Simulation summary

## InLiRbBr3 [P21/m]
r²SCAN+rVV10 results
energy of formation: -1.4 eV/atom

## RhAg2Br6 [P-31m]
r²SCAN+rVV10 results
volume: 27 Å³/atom

## AlGa2Ti4Ge5 [I-4m2]
r2SCAN meta-GGA results
quadrupole coupling size (Al): 5.14 MHz
highest NQR line (Al): 1.54 MHz

## RhLiH3 [Pm-3m]
r2SCAN meta-GGA results
mean interband ε2 from 800 to 2500 nm: 4.0

## Zn3CuY [Cmcm]
r2SCAN meta-GGA results
nearest neighbours (Cu–Zn): 2.38 Å
nearest neighbours (Y–Cu): 3.06 Å

## FrBeF3 [Pnma]
r2SCAN meta-GGA results
electron mass (along c): 0.41 m_e
electron mass (along a): 0.48 m_e
electron mass (along b): 0.50 m_e

## SnMn2CaO6 [R3]
HSE06 hybrid DFT results
sizes of the largest moments within atomic spheres (Mn): 4.11 μB

## RbCeBeSe3 [P21/m]
r²SCAN+rVV10 results
mean Bader charge (Rb): 0.82 e
mean Bader charge (Ce): 1.80 e
mean Bader charge (Be): 1.63 e
mean Bader charge (Se): -1.41 e

## In5GaS6 [P21/m]
r2SCAN meta-GGA results
electrons per atom (filled shells, In 5s): 1.0
band centre from the valence band top (filled shells, In 5s): -5.73 eV
electrons per atom (filled shells, In 5p): 1.6
electrons per atom (filled shells, Ga 4s): 1.9
band centre from the valence band top (filled shells, Ga 4s): -3.55 eV
electrons per atom (filled shells, Ga 4p): 1.0

## MnBaSiSe4 [P21/m]
r²SCAN+rVV10 results
elastic constant (C44): 16.3 GPa
elastic constant (C55): 21.3 GPa
elastic constant (C66): 11.9 GPa
elastic constant (C15): -10.3 GPa
elastic constant (C25): -3.8 GPa
elastic constant (C35): 3.8 GPa

## BiSr4Se2 [Cmcm]
r²SCAN+rVV10 results
field gradient Vzz (Bi): -34.7 ×10²¹ V/m²
field gradient's asymmetry (Bi): 0.57
quadrupole coupling size (Bi): 354 MHz
highest NQR line (Bi): 57.3 MHz
field gradient Vzz (Se): 2.31 ×10²¹ V/m²
field gradient's asymmetry (Se): 0.15

## C15H12N2O [P21]
r²SCAN+rVV10 results
electrons per atom (filled shells, N 2p): 3.4
band centre from the valence band top (filled shells, N 2p): -4.49 eV

## GaMnV2 [Immm]
r2SCAN meta-GGA results
elastic constant (C44): 77.5 GPa
elastic constant (C55): 116 GPa
elastic constant (C66): 86.2 GPa

## Er2LaCs3Se6 [C2/m]
HSE06 hybrid DFT results
remark: 4f levels left out
theoretical least direct gap: 3.07 eV

## Al2Co [Fddd]
r2SCAN meta-GGA results
mean interband ε2 from 800 to 2500 nm: 33

## TaFeNi2O6 [R3]
r²SCAN+U results
electron density of states mass: 46 m_e
effective density of conduction states at 300 K: 7.7e+21 per cm³
distance to the next conduction band of its spin: 0.00 eV
hole mass: 5.8 m_e
hole density of states mass: 11 m_e
effective density of valence states at 300 K: 8.7e+20 per cm³